Within v2-sregTM, a (11-20) thin film of Pt2PdTe6 (about 10 Å thick ({10-10} on the underlying hexagonal axes), with Se for the outermost Te) is found to have a density of states within about 0.2 eV of the Fermi level of 0.467 states/eV per atom.